DFT results

Q: What does r²SCAN + Boltzmann transport with a constant relaxation time give for hexagonal Mo₃Te₃Tl (P6₃/m, No. 176) (r²SCAN geometry) (remark: this method missed its lab check on Hall coefficients for a constant mean free path; without dispersion, so weakly bound layers or chains may lie too far apart; its Fermi surface is small, so slight doping could change this greatly; a component's sign depends on the scattering that is assumed; so anisotropic that a polycrystal's value can lie far from the mean; numerically unsure, as it hardly conducts in one direction)?
A: The ordinary weak-field Hall coefficient at 295 K (negative if electron-like) (field along a) is 34.6 ×10⁻¹⁰ m³/C, the ordinary weak-field Hall coefficient at 295 K (negative if electron-like) (field along c) is -1340 ×10⁻¹⁰ m³/C and the ordinary weak-field Hall coefficient at 295 K (negative if electron-like) (averaged over directions) is -423 ×10⁻¹⁰ m³/C.

Q: What does HSE06 on r²SCAN geometries give for an H atom (of a hydroxyl; nearest O at 0.969 and 2.43 Å; its O has Ga at 2.08 Å (which has 6 O), Ga at 2.09 Å (6 O), In at 2.26 Å (4 O)) at interstitial H (charge -1; as a hydroxyl; nearest metals Ga at 2.3 Å, Ga at 2.5 Å, In at 2.7 Å, Ga at 2.9 Å and In at 3.1 Å) in In-Ga-O in the amorphous phase (In:Ga at. ratio 1:2) (remark: such values missed their lab check, which had only other elements; a learned potential made the glass; metals trap two of the electrons, and in HSE06 such forms are almost never as stable as charge +1)?
A: The quadrupole coupling C_Q of ²H is 0.295 MHz and the field-gradient asymmetry η is 0.01.

Q: What does PBEsol ΔSCF on r²SCAN geometries give for a P–C defect pair (P_Si–C_Si) in beta-silicon nitride (P6₃/m, No. 176) (charge -1, atom: P with 4 N at 1.54 to 1.69 Å, part of the defect) (remark: such values missed their lab check, which had only other elements)?
A: The core-level P 2p binding-energy shift (relative to P on Si's site at charge +1) is -1.86 eV.

Q: What does r²SCAN+rVV10 on rev-vdW-DF2 geometries give for an ordered monolayer of the sulfonic acid C12H26O3S (R-SO3H → RSO3* + ½ H2, R = dodecyl) on clean Mo(110) single-crystal surface (remark: this kind of calculation missed its lab check)?
A: The packing density with the lowest energy per molecule (out of 3.58, 4.09 and 4.77) is 4.77 molecules/nm².

Task: estimate the DFT-r2SCAN result for the F-N pair (F on Cu's site and interstitial N) in Cu (Fm-3m) (108-site supercell).
Answer: F-N distance (in the most stable configuration found) 2.62 Å

Q: What does DFT-r2SCAN give for TiN (Fm-3m) (in biaxial tension in (100), equal strains in the plane, free along its normal)?
A: The mean in-plane true stress (at 0.8% biaxial strain) is 5.35 GPa, the mean in-plane true stress (at 2% biaxial strain) is 12.2 GPa and the mean in-plane true stress (at 4% biaxial strain) is 21.4 GPa.

Task: estimate the optB88-vdW//rev-vdW-DF2 result for the reaction Si3H8* + Br* → SiH3SiH2SiH2* + HBr* on Si-terminated TaSi2(10-12) (remark: the same calculation in rev-vdW-DF2 missed its lab check).
Answer: activation barrier from the separately adsorbed reactants 1.51 eV

Q: What does ωB97M-V//ωB97X-D3(BJ) give for the gas-phase dissociation AlH(NMe2)⁻ → AlH⁻ + NMe2 (remark: not checked against measurements)?
A: The dissociation energy at 0 K is 3.39 eV.

Task: estimate the harmonic transition-state theory on RPBE//rev-vdW-DF2 result for decomposition of adsorbed Al(C₂H₅)₂Br to adsorbed Al(C₂H₅)Br and adsorbed C₂H₅ on Al/Sc-terminated Al₃Sc(111).
Answer: log10 of the forward rate constant in s⁻¹ (200 °C) 5.4, log10 of the forward rate constant in s⁻¹ (300 °C) 6.6, log10 of the forward rate constant in s⁻¹ (400 °C) 7.4, log10 of the backward rate constant in s⁻¹ (300 °C, per site at unit coverages) 6.2 and log10 of the reaction probability per collision from the gas (300 °C) -6.5

Q: What does HSE06 + Boltzmann transport with a constant mean free path give for hexagonal PbSe₂Ta (P-6m2, No. 187) (r²SCAN geometry) (remark: not checked against measurements; the lattice has imaginary phonons at 295 K in one or more functionals)?
A: The transverse orbital magnetoresistance Δρ/ρ (averaged over three axes, with field times mean free path at 100 T nm) is 0.48 %, the transverse orbital magnetoresistance Δρ/ρ (averaged over three axes, with field times mean free path at 1000 T nm) is 20 %, the longitudinal orbital magnetoresistance Δρ/ρ (averaged over three axes, with field times mean free path at 100 T nm) is 0.10 % and the longitudinal orbital magnetoresistance Δρ/ρ (averaged over three axes, with field times mean free path at 1000 T nm) is 1.4 %.

Task: estimate the r²SCAN + transition-state theory result for H interstitial in amorphous InGaZnO₄ (cooling rate 270 K/ps) (N = 168 atoms, sample 7) (remark: a learned potential made the glass; the activation energy is too high, to judge by measurements).
Answer: log10 of the defect's diffusivity in cm²/s (charge +1, at 100 °C) -17.3, log10 of the defect's diffusivity in cm²/s (charge +1, at 200 °C) -13.9, log10 of the defect's diffusivity in cm²/s (charge +1, at 300 °C) -11.7 and log10 of the defect's diffusivity in cm²/s (charge +1, at 400 °C) -10.1

Q: What does RPBE//r²SCAN+rVV10 give for the reaction H* + H* → H2(g) (recombinative desorption) at the two atoms of one dimer (Si-H and Si-H) on otherwise clean Ge(001)-2×1, with its top layer of Si (2.56 nm² cell) (remark: not checked against measurements)?
A: The reaction energy (to the separated products) is 1.64 eV, the reaction energy (to the adsorbed products, before desorption) is 1.65 eV and the desorption energy of the gaseous product is -0.01 eV.

Q: What does optB86b-vdW give for a bilayer of MoSSe (Se-Mo-S from the bottom) on WSe2 in AbA AbA stacking (site order bottom to top, uppercase = anion, coherently strained layers) (remark: not checked against measurements; sensitive to the choice of valence shells)?
A: The energy relative to AbA BcB stacking is 68.98 meV per unit cell and the interlayer spacing between the facing atomic planes is 3.801 Å.

Q: What does r²SCAN+rVV10 give for a C_3≡Si• defect near the interface of SiO₂ on the polar faces of 4H-SiC (0.8 Å into the 4H-SiC from interface 1, the Si face, (0001), of 4H-SiC against SiO2, total charge 0, reaction: Si-H + HF → Si-F + H2) (remark: one path at one site in one model; not checked against measurements)?
A: The forward barrier is 1.33 eV, the reverse barrier is 1.96 eV and the reaction energy (final less initial state) is -0.62 eV.

Task: estimate the r²SCAN + Landauer transport result for the asymmetric 48.9° grain boundary (1 -4 0)/(-10 -2 7) (Σ51) in fluorite CoSi2 (remark: this method missed its lab check on pure metals' clean boundaries; a form of nearly equal energy has another resistance).
Answer: specific resistance 2.94 fΩ m², mean electron reflection probability (incident from the (1 -4 0) grain) 69.9 %, mean electron reflection probability (incident from the (-10 -2 7) grain) 70.4 % and Landauer conductance per area 0.2385 ×10¹⁵ S/m²

Task: estimate the DD-RSH-CAM + a hydrogenic model with r²SCAN's band mass result for N on O's site in α-SnO (P4/nmm) (remark: an unsure finite-size correction; the host's gap may be too wide; this method missed its lab check).
Answer: transition level above valence band (0/-1) 0.11 eV and transition level below conduction band (0/-1) 0.39 eV